Simulation summary

HCO adsorbed on Mo(110) precovered with 10.7 CO per nm², 1.12 nm² cell
functional: rev-vdW-DF2
minimum adsorbate–surface C–Mo distance: 2.16 Å
minimum adsorbate–surface O–Mo distance: 2.12 Å
intramolecular C–H bond length of the adsorbed species: 1.10 Å
intramolecular C–O bond length of the adsorbed species: 1.40 Å